Calculated properties

At the DD-RSH-CAM level, Mn at an interstitial site in zincblende gallium(III) antimonide (remark: an unsure finite-size correction; a lower state may be missing; spin-orbit coupling matters here, and is left out; a less sure level; less sure for a partly filled d or f shell; a charge may not be stable; this method missed its lab check) shows an ε(2+/+) − Ev of 0.89 eV and an Ec − ε(2+/+) of 0.12 eV.
According to G₀W₀@r2SCAN + r2SCAN+rVV10 relaxation energies, Pb on Ge's site in cristobalite-like GeSe2 (space group I-42d) (remark: spin-orbit coupling matters here, and is left out; not converged with the cell's size; not checked against measurements) has an ε(0/2−) − Ev of 1.74 eV.
At the DFT-r2SCAN level, a Hf-for-Si substitution complexed with a Si-on-N antisite defect in beta-trisilicon tetranitride (space group P63/m) (lowest-energy configuration for each charge state) (remark: the pair may not be bound; not checked against measurements) shows an ε(0/−) − Ev of 2.81 eV, a dε(0/-1)/dP, referenced to the VBM of 1 meV/GPa and a pressure coefficient of the (0/-1) transition level relative to the conduction band, as depth below the CBM of 14 meV/GPa.
According to DFT-r2SCAN, a Se-for-O substitution in baddeleyite (zirconium(IV) oxide) (oxygen site having 3 zirconium neighbours, mean distance 2.09 Å, excess of spin-up over spin-down worth 0 μB at charge +8 and 1 μB at charge +7) (remark: it has rearranged away from the named sites; one charge is never the lowest (negative U); an unsure charge correction; this method missed its lab check) has an ε(8+/7+) − Ev of 0.13 eV and an Ec − ε(8+/7+) of 4.02 eV.
At the DD-r2SCAN level, a monovacancy complexed with H at an interstitial site in diamond (carbon) (spin state with total moment 2 μB for defect charge -1 and 1 μB for defect charge -2) shows an ε(−/2−) − Ev of 4.61 eV and an Ec − ε(−/2−) of 0.97 eV.
According to DD-r2SCAN, a Mg-for-Al substitution complexed with an Al-site vacancy in wurtzite aluminium nitride (spin state with total moment 2 μB for defect charge -2 and 1 μB for defect charge -3) (remark: the pair isn't bound at some charges) has an ε(2−/3−) − Ev of 3.45 eV and an Ec − ε(2−/3−) of 3.19 eV.
According to HISS, a Si-for-As substitution complexed with an As-site vacancy in cubic gallium monoarsenide (spin state with total moment 1 μB for defect charge +1 and 0 μB for defect charge 0) (remark: one charge is never the lowest (negative U); this method missed its lab check) has an ε(+/0) − Ev of 0.42 eV and an Ec − ε(+/0) of 1.30 eV.
According to DFT-HSE06, a N-for-O substitution complexed with a Nb-for-Hf substitution in m-hafnium(IV) oxide (lowest-energy configuration for each charge state) (remark: the pair may not be bound; its two charges lie on unlike sites or axes; not checked against measurements) has an ε(−/2−) − Ev of 4.89 eV, a dε(-1/-2)/dP, referenced to the VBM of 29 meV/GPa and a pressure coefficient of the (-1/-2) transition level relative to the conduction band, as depth below the CBM of -29 meV/GPa.
According to HSE06 on r2SCAN geometries, an extra Ir atom in amorphous Si4O5N2 (mean over cells' lowest sites) (remark: not checked against measurements; a learned potential made the glass) has an ε(2+/+) − Ev of 0.69 eV, an ε(+/0) − Ev of 1.75 eV and an ε(0/−) − Ev of 3.38 eV.
According to HISS, a Mn-for-Si substitution in disilicon dinitride oxide (space group Cmc21) (spin state with total moment 4 μB for defect charge -1 and 5 μB for defect charge -2) (remark: this method missed its lab check) has an ε(−/2−) − Ev of 4.11 eV and an Ec − ε(−/2−) of 3.32 eV.
According to DFT-HSE06, Pt at an interstitial site in zirconium(IV) silicate (space group I41/amd) (remark: a lower state may be missing; spin-orbit coupling matters here, and is left out; less sure for a partly filled d or f shell; a charge may not be stable; the carriers may be the host's own; the host's gap may be too narrow; this method missed its lab check) has an ε(2−/3−) − Ev of 6.30 eV and an Ec − ε(2−/3−) of 0.16 eV.
At the DD-PBE0 on r2SCAN geometries level, an extra Ta atom in amorphous Si3N4 (mean over cells' lowest sites) (remark: not checked against measurements; a learned potential made the glass; the guest binds to a flaw of the glass in some cells; charge or spin leaves the guest in some cells) shows an ε(+/0) − Ev of 2.81 eV.
According to r2SCAN with HSE06 band edges, Au on Mg's site in rutile MgF2 (space group P42/mnm) (remark: spin-orbit coupling matters here, and is left out; less sure for a partly filled d or f shell; the host's gap may be too narrow; this method missed its lab check) has an ε(+/0) − Ev of 3.13 eV, an Ec − ε(+/0) of 6.33 eV, an ε(0/−) − Ev of 5.44 eV and an Ec − ε(0/−) of 4.03 eV.
At the DFT-r2SCAN level, Zn on a lattice site complexed with F at an interstitial site in diamond cubic elemental silicon (space group Fd-3m) (lowest-energy configuration for each charge state) (remark: the spin is unsure; one charge would lose its carrier to a band) shows an ε(+/0) − Ev of -0.10 eV, a dε(+1/0)/dP, referenced to the VBM of -5 meV/GPa and a pressure coefficient of the (+1/0) transition level relative to the conduction band, as depth below the CBM of -12 meV/GPa.
According to r2SCAN+rVV10 with HSE06 band edges, a Si-for-Sb substitution in BiSbTe3 (space group P2/m) (chemically ordered alloy) (remark: an unsure finite-size correction; spin-orbit coupling matters here, and is left out; a charge may not be stable; this method missed its lab check) has an ε(+/−) − Ev of 0.10 eV and an Ec − ε(+/−) of 0.50 eV.
According to DFT-HSE06, a Cr-for-Al substitution in zincblende aluminium arsenide (lowest-energy configuration for each charge state) (remark: not checked against measurements) has an ε(+/0) − Ev of 0.35 eV, a dε(+1/0)/dP, referenced to the VBM of 6 meV/GPa and a pressure coefficient of the (+1/0) transition level relative to the conduction band, as depth below the CBM of -27 meV/GPa.